Calculated properties

Al2 N1 P1(11-20) surface (P3m1), t<sub>film</sub> = 5.2 Å by GGA-PBEsol -> VBM depth below vacuum 5.38 eV
ordered FeNiAs<sub>0.5</sub>P<sub>0.5</sub>(11-20) surface (R-3m), t<sub>film</sub> = 5.6 Å by GGA-PBEsol -> mean nearest-neighbour distance 2.205 Å, slab thickness between the outermost nuclei 4.243 Å, minimum nearest-neighbour distance 2.168 Å
Nb1 S3 Te1 W1 (P3m1), neutral vacant tungsten site, biaxial ε<sub>∥</sub> = +0.8%, (0001) plane in the ordered lattice's basis, cell size 24 atoms, μ<sub>i</sub> at pure-element values by DFT-LDA (remark: doubtful: it includes the strain energy of another functional's geometry) -> formation energy E<sub>f</sub> 3.46 eV
ordered Si<sub>0.5</sub>Ge<sub>0.5</sub>(100) surface (Ama2), d<sub>slab</sub> = 3.9 Å, hydrogen termination by GGA-PBEsol -> VBM depth below vacuum 4.98 eV
Mo2 Se8 Ta1 W1, isolated sheet by GGA-PBEsol -> enthalpy of mixing from the two-dimensional end members TaMoSe<sub>4</sub> and WMoSe<sub>4</sub> of the same structure type 6.514 meV atom⁻¹
ScAgS2 (R3m), (11-20) surface, 3.7 Å film by GGA-PBE -> VBM depth below vacuum 5.90 eV
I4 Pb1 Sn1 (R-3m), tin-site antimony, 1-in-4 replacement by PBE+D3(BJ) -> unit-cell parameter a 4.556 Å, unit-cell parameter c 41.36 Å, mean dopant-site bond length (CN = 6) 3.136 Å, atomic volume change ΔΩ/Ω<sub>0</sub> 0.436 %
FeSe (P4/nmm), sheet, 1 layer by DFT-LDA (remark: doubtful) -> density of states within about 0.2 eV of the Fermi energy 0.714 states/eV per atom
germanium nitride, (0001) surface slab, thickness ≈ 8 Å by PBE0@PBE -> VBM depth below vacuum 7.15 eV
AuSn4, (001) film, about 10 Å thick by rev-vdW-DF2 -> work function Φ 4.33 eV
ordered Cd<sub>0.5</sub>Hg<sub>0.5</sub>S<sub>0.5</sub>Se<sub>0.5</sub>(11-20) surface (R3m), t<sub>film</sub> = 8.5 Å by GGA-PBEsol -> mean nearest-neighbour distance 2.516 Å, slab thickness between the outermost nuclei 7.081 Å, minimum nearest-neighbour distance 2.466 Å
S4 Se2 Sn3 (P-3m1), selenium-site iodine, dopant: I, 25% by r²SCAN+D3(BJ) (remark: doubtful) -> total spin moment per cell 0.278 Bohr magnetons, largest on-site spin moment 0.056 Bohr magnetons
cubic strontium titanate, titanium-site indium, dopant: In, 25% by DFT-LDA (remark: doubtful) -> total spin moment per cell 0.000 Bohr magnetons, largest on-site spin moment 0.000 Bohr magnetons
ordered CsCdI<sub>2.5</sub>Br<sub>0.5</sub> (I4/mmm) by DFT-LDA -> mean atomic volume 38.6 Å³ per atom
Al4 Cu1 Pt1(110) surface (Cmme), t<sub>film</sub> = 8.9 Å by GGA-PBE -> surface energy γ 1.10 J/m2
MgZnO2 (Ima2) by PBE0@PBE -> calculated largest energy gap near the Fermi level 4.362 eV, calculated gap between the highest occupied and lowest unoccupied levels 4.362 eV; vs measured: Mg0.5Zn0.5O (alloy): band gap = 4.5 eV (film)
Ge1 N4 O2 Si2 Ti1 (P1) by SevenNet-l3i5 (machine-learned potential) -> ΔE<sub>f</sub> -1.42 eV per atom
δ-gallium selenide (P6<sub>3</sub>mc), isolated sheet, 1-layer by r²SCAN+D3(BJ) -> mean nearest-neighbour distance 2.446 Å, vertical height h between the lowest and highest atoms 4.755 Å, unit-cell parameter a 3.752 Å
ordered Ga<sub>0.5</sub>Al<sub>0.5</sub>As<sub>0.5</sub>Sb<sub>0.5</sub> (R3m), neutral vacant aluminum site, 28-atom host supercell, chemical potentials taken from the elemental phases by PET-OMat-S (machine-learned potential) -> formation energy E<sub>f</sub> 2.19 eV
Fe2CoPt (Immm), (010) surface, 6.4 Å film by GGA-PBE -> calculated band gap 0.00 eV
rock-salt NaCl (Fm-3m) by GGA-PBEsol -> ⟨ε<sub>∞</sub>⟩ 2.565, isotropically averaged refractive index n(λ → ∞) 1.601, birefringence Δn (n<sub>e</sub> − n<sub>o</sub>) 0.000; vs measured: electronic permittivity = 2.32, refractive index = 1.52 (rock salt, at 2000 nm)
ordered GeTe<sub>0.75</sub>Se<sub>0.25</sub> (R3m) by GGA-PBEsol -> ΔE<sub>f</sub> -0.12 eV per atom
Cu (Fm-3m) by SCAN -> density of states within about 0.4 eV of the Fermi energy 0.302 states/eV per atom
α-molybdenum diboride(10-11) surface (P6/mmm), t<sub>film</sub> = 6.1 Å by GGA-PBEsol -> surface energy γ 1.44 J/m2